{"compound": "Li3(OH)2I", "space_group": "Cmcm, No. 63", "method": "r2SCAN+D4", "net magnetic moment μ [μ_B/atom]": 0.00}
{"compound": "CsHg4P3", "space_group": "Amm2, No. 38", "method": "r2SCAN", "net magnetic moment μ [μ_B/atom]": 0.00}
{"compound": "zinc-blende MgSe", "space_group": "F-43m", "method": "r2SCAN", "net magnetic moment μ [μ_B/atom]": 0.00}
{"compound": "LaThBe2Si2", "space_group": "P-3m1, No. 164", "method": "r2SCAN", "net magnetic moment μ [μ_B/atom]": 0.00}
{"compound": "KIn2C4", "space_group": "P6/mmm, No. 191", "method": "r2SCAN+rVV10", "net magnetic moment μ [μ_B/atom]": 0.00}
{"compound": "Cs2Al2As2O7", "space_group": "Imm2, No. 44", "method": "r2SCAN", "net magnetic moment μ [μ_B/atom]": 0.00}
{"compound": "Sr3CoN3", "space_group": "P63/m", "method": "r2SCAN", "net magnetic moment μ [μ_B/atom]": 0.00}
{"compound": "Li2Be2O3", "space_group": "C2/m", "method": "PBEsol", "net magnetic moment μ [μ_B/atom]": 0.00}
{"compound": "Na2BaBiH", "space_group": "P4/mmm, No. 123", "method": "r2SCAN", "net magnetic moment μ [μ_B/atom]": 0.00}
{"compound": "La3Au3Sb4", "space_group": "I-43d, No. 220", "method": "r2SCAN+rVV10", "net magnetic moment μ [μ_B/atom]": 0.00}
{"compound": "C54 titanium disilicide", "space_group": "Fddd, No. 70", "method": "r2SCAN", "net magnetic moment μ [μ_B/atom]": 0.00}
{"compound": "Rh2CdSn", "space_group": "Fm-3m, No. 225", "method": "r2SCAN", "net magnetic moment μ [μ_B/atom]": 0.00}
{"compound": "NaDyPb2", "space_group": "P4/mmm, No. 123", "method": "r2SCAN", "remark": "4f moments left out; the magnetic order is undecided", "net magnetic moment μ [μ_B/atom]": 0.05}
{"compound": "BaPtAu2", "space_group": "Cmcm, No. 63", "method": "PBE", "net magnetic moment μ [μ_B/atom]": 0.00}
{"compound": "CsHBr2", "space_group": "R-3m, No. 166", "method": "r2SCAN", "net magnetic moment μ [μ_B/atom]": 0.00}
{"compound": "BaAcTl2", "space_group": "Amm2, No. 38", "method": "r2SCAN", "net magnetic moment μ [μ_B/atom]": 0.00}
{"compound": "Pb3GeS4", "space_group": "P-1", "method": "r2SCAN", "net magnetic moment μ [μ_B/atom]": 0.00}
{"compound": "KWO2N", "space_group": "Pmc21, No. 26", "method": "r2SCAN+rVV10", "net magnetic moment μ [μ_B/atom]": 0.00}
{"compound": "TlAgSe", "space_group": "Cmce", "method": "r2SCAN+rVV10", "net magnetic moment μ [μ_B/atom]": 0.00}
{"compound": "Li2MgGeS4", "space_group": "I-4, No. 82", "method": "r2SCAN", "net magnetic moment μ [μ_B/atom]": 0.00}
{"compound": "PbYCuTe2Se", "space_group": "Cmcm", "method": "r2SCAN", "net magnetic moment μ [μ_B/atom]": 0.00}
{"compound": "Li5BeGeSi", "space_group": "P-6m2, No. 187", "method": "r2SCAN", "net magnetic moment μ [μ_B/atom]": 0.00}
{"compound": "BaCdSbP", "space_group": "P4/nmm, No. 129", "method": "PBEsol", "net magnetic moment μ [μ_B/atom]": 0.00}
{"compound": "CoCuBe2", "space_group": "Fm-3m, No. 225", "method": "r2SCAN", "net magnetic moment μ [μ_B/atom]": 0.00}
{"compound": "LuNbFeRu", "space_group": "F-43m", "method": "r2SCAN", "net magnetic moment μ [μ_B/atom]": 0.00}
{"compound": "Na3As-type trilithium phosphide", "method": "r2SCAN+rVV10", "net magnetic moment μ [μ_B/atom]": 0.00}
{"compound": "Ba3IrN3", "space_group": "P63/m, No. 176", "method": "r2SCAN+rVV10", "net magnetic moment μ [μ_B/atom]": 0.00}
{"compound": "ZrIBr", "space_group": "P-6m2, No. 187", "method": "r2SCAN+rVV10", "net magnetic moment μ [μ_B/atom]": 0.00}
{"compound": "cubic tantalum(III) nitride", "method": "r2SCAN+rVV10", "net magnetic moment μ [μ_B/atom]": 0.00}
{"compound": "Ra2Ge", "space_group": "Fm-3m, No. 225", "method": "r2SCAN", "net magnetic moment μ [μ_B/atom]": 0.00}
{"compound": "ScAlF6", "space_group": "R-3, No. 148", "method": "r2SCAN", "net magnetic moment μ [μ_B/atom]": 0.00}
{"compound": "Ba4ZrB9N9F12", "space_group": "C2", "method": "r2SCAN", "net magnetic moment μ [μ_B/atom]": 0.00}